## molybdenum diphosphide (MoP2) in C2/m, at p = 6 GPa
GGA-PBEsol results
lowest optical phonon frequency at Γ (imaginary shown as negative): 189.4 cm^-1

## InGaAl2P4 in P-42m
GGA-PBEsol results
lowest optical phonon frequency at Γ (imaginary shown as negative): 76.31 cm^-1